First-principles data

ZnCa₃ (Pm3̄m) was studied in PBEsol (remark: doubtful), where its Fermi-surface average of vF equals 2.484 10⁵ m/s.